Computed values

We ran r2SCAN meta-GGA on Ga4GeS7 [No. 7] and found that its elastic stiffness constant C46 is -0.5 GPa.
When NiCu [No. 8] is calculated with r2SCAN meta-GGA, the elastic stiffness constant C44 is 64.0 GPa, the elastic stiffness constant C55 is 90.2 GPa, the elastic stiffness constant C66 is 61.8 GPa, the elastic stiffness constant C15 is -29.3 GPa, the elastic stiffness constant C25 is 19.5 GPa and the elastic stiffness constant C35 is 12.7 GPa.
When YPd2GeSi [No. 107] is calculated with r2SCAN meta-GGA, the elastic stiffness constant C11 is 196 GPa, the elastic stiffness constant C12 is 72.5 GPa, the elastic stiffness constant C13 is 115 GPa, the elastic stiffness constant C33 is 209 GPa, the elastic stiffness constant C44 is 59.6 GPa and the elastic stiffness constant C66 is 38.9 GPa.
We ran r2SCAN meta-GGA on Sm2Si2O7 [P-1] and found that its elastic stiffness constant C45 is -1.7 GPa, its elastic stiffness constant C46 is -14.4 GPa and its elastic stiffness constant C56 is -3.3 GPa.
We ran r2SCAN meta-GGA on TiCo4Al3 [No. 139] and found that its elastic stiffness constant C11 is 355 GPa, its elastic stiffness constant C12 is 63.1 GPa, its elastic stiffness constant C13 is 101 GPa, its elastic stiffness constant C33 is 343 GPa, its elastic stiffness constant C44 is 138 GPa and its elastic stiffness constant C66 is 86.4 GPa.
When Sc3Co2Pd [No. 123] is calculated with r2SCAN meta-GGA, the elastic stiffness constant C11 is 189 GPa, the elastic stiffness constant C12 is 68.3 GPa, the elastic stiffness constant C13 is 66.6 GPa, the elastic stiffness constant C33 is 192 GPa, the elastic stiffness constant C44 is 56.4 GPa and the elastic stiffness constant C66 is 64.5 GPa.
When C8H10KNO6S [P-1] is calculated with r²SCAN+rVV10, the elastic stiffness constant C24 is -0.8 GPa, the elastic stiffness constant C25 is 0.6 GPa, the elastic stiffness constant C26 is 3.2 GPa, the elastic stiffness constant C34 is 2.3 GPa, the elastic stiffness constant C35 is 2.6 GPa and the elastic stiffness constant C36 is -0.2 GPa.
When olivine-type Mg2GeSe4 is calculated with r2SCAN meta-GGA, the elastic stiffness constant C44 is 24.3 GPa, the elastic stiffness constant C55 is 22.0 GPa and the elastic stiffness constant C66 is 22.8 GPa.
We ran r2SCAN meta-GGA on AgRhF6 [No. 2] and found that its elastic stiffness constant C45 is -0.5 GPa, its elastic stiffness constant C46 is -6.0 GPa and its elastic stiffness constant C56 is -11.6 GPa.
We ran r2SCAN meta-GGA on BaZn3Ge2 [No. 12] and found that its elastic stiffness constant C11 is 103 GPa, its elastic stiffness constant C12 is 34.1 GPa, its elastic stiffness constant C13 is 38.4 GPa, its elastic stiffness constant C22 is 93.7 GPa, its elastic stiffness constant C23 is 39.6 GPa and its elastic stiffness constant C33 is 87.1 GPa.
When Ca2Au4Zn3Ga [No. 115] is calculated with r2SCAN meta-GGA, the elastic stiffness constant C11 is 87.7 GPa, the elastic stiffness constant C12 is 68.2 GPa, the elastic stiffness constant C13 is 85.5 GPa, the elastic stiffness constant C33 is 95.4 GPa, the elastic stiffness constant C44 is 16.6 GPa and the elastic stiffness constant C66 is 11.0 GPa.
When FeNi5 [No. 38] is calculated with r2SCAN meta-GGA, the elastic stiffness constant C11 is 386 GPa, the elastic stiffness constant C12 is 129 GPa, the elastic stiffness constant C13 is 129 GPa, the elastic stiffness constant C22 is 337 GPa, the elastic stiffness constant C23 is 164 GPa and the elastic stiffness constant C33 is 346 GPa.
When ordered In0.5Ga1.5O3 [No. 2] is calculated with r2SCAN meta-GGA, the elastic stiffness constant C11 is 339 GPa, the elastic stiffness constant C12 is 120 GPa, the elastic stiffness constant C13 is 88.7 GPa, the elastic stiffness constant C22 is 214 GPa, the elastic stiffness constant C23 is 114 GPa and the elastic stiffness constant C33 is 305 GPa.
When C20H40N4P2 [No. 2] is calculated with r²SCAN+rVV10, the elastic stiffness constant C45 is 1.4 GPa, the elastic stiffness constant C46 is -1.0 GPa and the elastic stiffness constant C56 is 0.6 GPa.
When Y6Sn2BiTe3 [C2/m] is calculated with r²SCAN+rVV10, the elastic stiffness constant C46 is -8.6 GPa.
We ran r2SCAN meta-GGA on tantalum(V) oxide [No. 59] and found that its elastic stiffness constant C11 is 374 GPa, its elastic stiffness constant C12 is 197 GPa, its elastic stiffness constant C13 is 93.6 GPa, its elastic stiffness constant C22 is 371 GPa, its elastic stiffness constant C23 is 122 GPa and its elastic stiffness constant C33 is 371 GPa.